First-principles data

1. Y3ReO7 (C2221): r²SCAN mean linear thermal expansion at 300 K in the full quasi-harmonic approximation by r2SCAN 3.4 10⁻⁶/K, share of the positive part of the expansion at 300 K that modes with a negative Grüneisen parameter cancel, by r2SCAN 37 %